{"formula": "monoclinic ZrO2", "sg": "P21/c", "case": "Cl on O's site next to Nb on Zr's site, charge -1, spin 1/2, on the O site with 3 Zr at a mean 2.09 Å, about C1 symmetry, nucleus: Zr with 7 O at 2.11 to 2.31 Å, 3.02 Å from the atom with the most spin", "xc": "HSE06", "remark": "not checked against measurements", "⁹¹Zr quadrupole coupling constant CQ [MHz]": -11.1, "electric field gradient asymmetry parameter": 0.60}